DFT results

Si(100)-(2×1):H,NH2 with one of each on every dimer and all NH2 along the same edge of the row, Ta atom (bonded to 5 Cl, and to N of the surface) of intact adsorbed TaCl5, surface concentration Γ = 0.85 nm⁻² | r²SCAN+rVV10 | shortest bond length Ta-Cl: 2.28 Å | longest bond length Ta-Cl: 2.35 Å | bond length Ta-N (to the surface): 2.27 Å | height above the adsorbate-free surface's top heavy atom: 2.0 Å